{"compound": "bcc-Mo ATGB Σ3 (772̄)/(1 1 10) (tilt axis [11̄0])", "method": "r2SCAN", "shortest Mo-Mo distance [Å]": 2.46}
{"compound": "(426̄1) twinning boundary in the WC-type phase of MoP", "method": "r2SCAN", "shortest Mo-Mo distance [Å]": 2.69, "shortest Mo-P distance [Å]": 2.23, "shortest P-P distance [Å]": 2.61}